Formula, Space group, Case, Method, Remark, Result
amorphous In-Zn oxide (In:Zn = 1:3), -, "In atom (bonded to 5 O; to 6 O without the defect; 2.66 Å from the defect) at an O vacancy (charge 0; the missing O was bonded to 3 In and 1 Zn; nearest metals In at 2.0 Å, In at 2.0 Å, In at 2.7 Å, Zn at 2.7 Å and Zn at 2.9 Å)", HSE06 on r2SCAN geometries, "such values missed their lab check, which had only other elements; a learned potential made the glass; it may ionize in a larger cell", indium-115 quadrupolar coupling C_Q 260 MHz
reduced-density amorphous InGaZnO4 (ρ = 5.53 g cm⁻³), -, "O atom (neighbours In at 2.15 Å (which has 6 O), In at 2.18 Å (5 O), In at 2.21 Å (5 O), In at 2.26 Å (5 O), Zn at 2.47 Å (4 O); 2.55 Å from the defect) at interstitial H (charge -1; as H on metal; nearest metals Zn at 1.7 Å, In at 1.9 Å, Zn at 2.9 Å, In at 2.9 Å and In at 3.4 Å)", r2SCAN ΔSCF, "not checked against measurements; a learned potential made the glass; usually not the lowest form at this charge; without the cell's charged background, about 0.2 eV higher per unit of positive charge", O 1s binding energy relative to the average for oxygen in the defect-free film -1.10 eV
orthorhombic InBa, "Cmcm, no. 63", "r2SCAN-relaxed structure, c < a < b", r2SCAN, -, Sharvin conductance per unit area through the (001) plane 0.122 ×10¹⁵ S/m²; Sharvin conductance per unit area through the (100) plane 0.121 ×10¹⁵ S/m²; Sharvin conductance per unit area through the (010) plane 0.108 ×10¹⁵ S/m²; Sharvin conductance per unit area through the (110) plane 0.122 ×10¹⁵ S/m²; Sharvin conductance per unit area through the (101) plane 0.130 ×10¹⁵ S/m²; Sharvin conductance per unit area through the (011) plane 0.122 ×10¹⁵ S/m²
wet-etch step in which HCl in water breaks the In-N bond of the InN cluster model In(OH)2(H2O)-NH2, -, "via initial addition of the incoming ligand to the metal, 1 M etchant as a preformed complex, 3 added explicit waters", LC-ωPBE-D3(BJ)/SMD//B3LYP-D4, this method missed its lab check; includes the metal's uptake of water; the metal may hold too few waters, "G(reactant complex) − G(separated reactants) at 25 °C -45.0 kJ mol⁻¹; G(TS1) − G(separated reactants) for In–Cl formation at 25 °C -33.3 kJ mol⁻¹; free energy at 25 °C of the intermediate with the bond unbroken and a new non-aqua ligand on the metal centre, relative to the isolated reactants -68.6 kJ mol⁻¹; Gibbs free energy of TS2 (In–N bond cleavage) relative to the separated reactants at 25 °C -20.1 kJ mol⁻¹; ΔG of the product complex vs. separated reactants (25 °C) -50.9 kJ mol⁻¹"
tetragonal AgPd5P, "P4/mmm, no. 123", -, HSE06, not checked against measurements, "Sharvin conductance per unit area through the (001) plane 0.577 ×10¹⁵ S/m²; Sharvin conductance per unit area through the (100) plane 0.521 ×10¹⁵ S/m²; Sharvin conductance per unit area through the (110) plane 0.563 ×10¹⁵ S/m²; Sharvin conductance per unit area through the (101) plane 0.548 ×10¹⁵ S/m²; Sharvin conductance per unit area through the (111) plane 0.561 ×10¹⁵ S/m²; mean ballistic G/A, averaged over all planes 0.555 ×10¹⁵ S/m²"
"missing oxygen atom in amorphous In-Ga-Zn oxide with In, Ga and Zn in the atomic ratio 4:1:1", -, "sample #2, 174 atoms", HSE06 (relaxed in HSE06) + transition-state theory with r2SCAN prefactors, a learned potential made the glass; not checked against measurements; the highest saddle's energy is only estimated; corrected for the glass's own relaxation, "log10 of the defect diffusion coefficient in cm²/s at 100 °C, with the Fermi level at the CBM and trapping at charge 0 -21.8; log10 of the defect diffusion coefficient in cm²/s at 200 °C, with the Fermi level at the CBM and trapping at charge 0 -17.5; log10 of the defect diffusion coefficient in cm²/s at 300 °C, with the Fermi level at the CBM and trapping at charge 0 -14.7; log10 of the defect diffusion coefficient in cm²/s at 400 °C, with the Fermi level at the CBM and trapping at charge 0 -12.8"
uncovered TiN(100) compared with amorphous SiO2 having an OH density of 4.1 nm⁻², -, "initial uptake of ZrCl4 after the inhibitor (dimethylamino)trimethylsilane (100 Pa; a layer with a one-molecule gap in each cell wherever it stays), precursor pressure of 10 Pa", transition-state theory on rev-vdW-DF2//r2SCAN+rVV10 (no better than guessing on published processes), "this method missed its lab check on sticking probabilities; first steps on ideal surfaces, not a film's selectivity; one patch of a glass that a learned potential made; the slab has a lower form; this approach missed its lab check on selectivity; uptake on SiO2 may be too high; uptake on TiN(100) may be too high", log10 of the uptake rate on TiN(100) over that on SiO2 at 150 °C 2.7; log10 of the uptake rate on TiN(100) over that on SiO2 at 250 °C 3.0
one NH3 molecule on free-standing graphene with a six-atom hole (one ring) whose 6 rim atoms are replaced by N, -, -, r2SCAN+rVV10, "r2SCAN+rVV10 missed its lab check on the few such cases measured; one such state, which may not be the lowest", energy relative to the free gas (dissociated and chemisorbed) 0.020 eV